Simulation summary

## a-InGaZnO<sub>4</sub>, O atom (bonded to 2 In and 1 Ga; to 3 In and 1 Ga without the defect; 3.08 Å from the defect) at an O vacancy (charge +2; the missing O was bonded to 3 In and 1 Zn; nearest metals In at 2.1 Å, Zn at 2.2 Å, In at 2.4 Å, In at 2.9 Å and Ga at 3.0 Å)
LAK on r2SCAN geometries results
remark: such values missed their lab check; a learned potential made the glass
quadrupole coupling C_Q of ¹⁷O: 3.68 MHz